First-principles data

- Ta2Ru3Pt2 in C2/m: r2SCAN meta-GGA wavelength (dip in reflectance) 420 nm, reflectance (dip in reflectance) 56 %
- SrYRh2In4 in Amm2, No. 38: r2SCAN meta-GGA wavelength (dip in reflectance) 540 nm, reflectance (dip in reflectance) 46 %